Simulation summary

Formula & Symmetry & Method & Result \\
\hline
Mg3Hf2ZrN6 & C2/m & r2SCAN meta-GGA & pressure derivative of the band gap -9.5 meV/GPa; calculated derivative of the band gap with respect to ln V 1.84 eV; calculated dE_g^dir/d ln V 1.66 eV; inverse volume compressibility 193 GPa \\
BaCa2AgF8 & P-1 & r2SCAN meta-GGA & m*_DOS (electrons) 13 m_e; N_c at room temperature 1.2e+21 cm^-3; ΔE to next CB (same spin) 4.23 eV; separation between the spin-up and spin-down conduction band minima 4.12 eV; effective mass of holes 16 m_e; density-of-states mass m_d* for holes 7.1 m_e \\
Nd3Pt4 & R-3 & r2SCAN meta-GGA & V/N 22.3 Å³ per atom \\
RbH4Cl & Pmmn & r2SCAN meta-GGA & E_f -0.71 eV per atom \\
K3Mg2AsO6 & C2/m & r2SCAN meta-GGA & nearest-neighbour As–O distance 1.89 angstrom; nearest-neighbour Mg–O distance 2.13 angstrom; nearest-neighbour K–O distance 2.60 angstrom \\
KBi3O4Cl2 & Amm2 & HSE06 hybrid DFT & calculated energy band gap 3.55 eV \\
YAg4Al & F-43m & r2SCAN meta-GGA & V/N 19.4 Å³ per atom \\
Na3Sc2PuTe6 & C2/m & r2SCAN+rVV10 & E_f -1.39 eV per atom \\
C14H20N2O3S & P-1 & HSE06 hybrid DFT & calculated energy band gap 4.09 eV \\
Ag4Zn2Sn & I4/mmm & r2SCAN meta-GGA & plasma energy ħω_p 6.82 eV; rms Fermi velocity ⟨v_F²⟩^(1/2) 10.4 ×10⁵ m/s; ρ_0 × λ 11.6 ×10⁻¹⁶ Ω m²; minimum plasma energy ħω_p 6.80 eV; highest plasma frequency ω_p in any direction 6.86 eV; product of resistivity and electron mean free path along the most favourable axis 11.3 ×10⁻¹⁶ Ω m² \\
Y2MgNi2 & Cmmm & r2SCAN meta-GGA & CIE L* 80; a* (CIELAB colour) 0.00; b* value 4; CIELAB chroma 4 \\
Y4AsTeSe2 & P2/m & r2SCAN+rVV10 & main component V_zz of the EFG tensor at As -0.59 ×10²¹ V/m²; quadrupole asymmetry parameter for arsenic 0.41; magnitude of e²qQ/h at the As site 4.46 MHz; highest pure quadrupole resonance frequency of arsenic 2.29 MHz; main component V_zz of the EFG tensor at Te 2.44 ×10²¹ V/m²; quadrupole asymmetry parameter for tellurium 0.09 \\